DFT results

1. P, point defect Ge_P in a sheet, 1 out of 32: hybrid DFT (HSE06) ionization potential 6.27 eV
2. FeMoSi2, (001) film, about 9 Å thick (on the ordered crystal's own axes), with Ta for the outermost Mo: DFT (r2SCAN) density of states within about 0.2 eV of the Fermi level 0.570 states/eV per atom, spin polarisation near the Fermi level -16.14 %, largest spin moment on one atom 2.218 μB
3. ZnTe, film, in (10-10) orientation,, ~11 Å thick, outermost Te replaced by Se: HSE06@PBE calculated smallest direct gap 2.196 eV
4. InGaAlSb3 in P3m1, neutral point defect F_i, cell size N_atoms = 24: DFT (PBE) largest shift of a host atom 0.997 Å